Computed values

| Crystal | Space group | Functional | Remark | Result |
|---|---|---|---|---|
| triclinic Sr6O14 | P-1 | r2SCAN | the magnetic order is undecided | largest atom-resolved magnetic moment 0.33 Bohr magnetons; magnetisation μ0M 0.00 T; energy gain of the FM state over the most stable alternative spin configuration -1 meV per magnetic atom |
| monoclinic Sc2MnBaS5 | P2_1/m | r2SCAN+U+rVV10 | - | largest atom-resolved magnetic moment 4.33 Bohr magnetons; magnetisation μ0M 0.00 T; energy gain of the FM state over the most stable alternative spin configuration -35 meV per magnetic atom |
| monoclinic RuBaO4 | P2_1/c | r2SCAN | - | mean atomic volume 17.2 Å^3/atom |
| triclinic ZrAl2O5 | P-1 | r2SCAN | - | heat of formation -3.39 eV atom⁻¹ |